DFT results

compound; space group; case; functional; remark; result
amorphous InGaZnO_x (In/Ga/Zn molar ratio 2/3/1); -; In atom (bonded to 5 O at 2.13 to 2.18 Å), defect-free, quenched sample 1; HSE06 on r2SCAN geometries; "such values missed their lab check, which had only other elements; a learned potential made the glass"; ¹¹⁵In quadrupolar coupling constant C_Q -160 MHz
fcc Ir(111) / 4 atomic planes of CsCl-type NiAl(110) / fcc Ir(111) junction; -; listed from the bottom up, matched at 13:7:13 surface cells, strained by up to 1.8%, close-packed rows parallel, the two leads twinned; r2SCAN + Landauer transport; "this method missed its lab check on sharp joins of pure metals; an idealized interface"; "specific resistance (resistance × area) 1.30 fΩ m²; average electron reflection coefficient 71.2 %; specific Landauer conductance (per unit area) 0.5486 ×10¹⁵ S/m²"
manganese-doped ZrO2 in the polar Pca2_1 phase, Mn on 6.25% of cation sites with compensating V_O on 3.12% of O sites; -; stress-free, one quasi-random Zr30Mn2O62 cell, uniform polarization reversal through the tetragonal structure; PBEsol; "the same calculation in r2SCAN+rVV10 missed its lab check; probably an upper bound; real films switch at far lower fields"; "Ec (intrinsic, max. path slope, forward) 8.0 MV/cm; homogeneous-switching coercive field from the path's steepest slope, backward 4.1 MV/cm"
molybdenum disilicide; #139; C11b structure, in shear on (011) along [100], other stresses relaxed; PBEsol; -; "true shear stress τ at γ = 1.4% 2.82 GPa; true shear stress τ at γ = 3.5% 7.02 GPa; true shear stress τ at γ = 7% 13.8 GPa; true shear stress τ at γ = 10.5% 19.9 GPa; true shear stress τ at γ = 14% 24.8 GPa"
the reaction HN(CH3)2* → N(CH3)2* + H* on Si-terminated CoSi2(111); -; -; harmonic transition-state theory on r2SCAN+rVV10//rev-vdW-DF2; the same calculation in rev-vdW-DF2 missed its lab check on barriers; "log10(k1/s⁻¹), forward step, T = 200 °C 5.3; log10(k1/s⁻¹), forward step, T = 300 °C 6.8; log10(k1/s⁻¹), forward step, T = 400 °C 7.8; log10 of the reverse rate coefficient in s⁻¹ per surface site at 300 °C, for unit coverages of the reacting species 5.0; log10 γ at 300 °C, γ = reaction probability per gas-surface collision 0.0"
CHCHCHC(CH)CHC adsorbed on Rh(111); -; -; rev-vdW-DF2; this method missed its lab check; formation energy relative to CH4(g) and H2(g) 6.60 eV
gas-phase dipolar dissociation e⁻ + CH2NH2 → NH2⁻ + CH2⁺ + e⁻; -; parent molecule: aminomethyl radical; PBE0-D3(BJ)//ωB97X-D3(BJ); not checked against measurements; thermodynamic energy threshold E_thr at 0 K 14.31 eV
gaseous La(NH2); -; name: amidolanthanum; r2SCAN-D4//ωB97X-D3(BJ); not checked against measurements; "IP_ad 5.19 eV; vertical first electron affinity 0.48 eV; adiabatic electron affinity Eea 0.51 eV; first VDE of the corresponding monoanion 0.56 eV"
amorphous SiBCN with 8% H (modelled as Si28B24N54C8H10); -; reaction Si-C + NH3 → Si-NH2 + H-C of one molecule with one Si-C bond, at one 1.81 Å bond picked as typical, with the attacked Si bonded to 2 N and 2 C, and the leaving C to 2 B and 2 Si at angles of 81°, 104° and 132° to the bond; PBE0-D3(BJ) on r2SCAN+rVV10 geometries; "the glass is a bond-switching model; this glass's gap and easiest reactions may be those of defects"; "calculated supercell bandgap at the Γ point prior to insertion of the molecule 4.30 eV; calculated band gap Eg of the simulation cell (Γ point, pre-reactive complex) 4.28 eV"
organosilicate glass (SiCOH) with two methyl groups to three Si (modelled as Si27C18O45H54); -; one H2 molecule, at one cell's lowest site, centred 2.87 Å from the nearest atom of the undisturbed glass, closest contact H to H 2.73 Å, at rest; r2SCAN+rVV10; the glass is a bond-switching model; "net molecular charge (Bader) 0.00 e; molecular bond length 0.746 Å; displacement of the most displaced atom of the amorphous host 0.20 Å; E_strain (glass) 0.00 eV"
dissociative attachment (e + Zn(OH) → OH⁻ + Zn, gas phase); -; -; ωB97M-V//ωB97X-D3(BJ); not checked against measurements; thermodynamic energy threshold E_thr at 0 K 0.04 eV
a-InGaO (In:Ga = 1:1); -; "Ga atom (bonded to 4 O; 3.32 Å from the defect) at an O vacancy holding two H (charge 0; as two H on metals; the missing O was bonded to 1 In and 2 Ga; nearest metals Ga at 1.9 Å, Ga at 2.0 Å, In at 2.2 Å, In at 3.5 Å and Ga at 3.7 Å)"; HSE06 on r2SCAN geometries; "such values missed their lab check; a learned potential made the glass"; ⁷¹Ga quadrupole coupling constant (C_Q) 25.2 MHz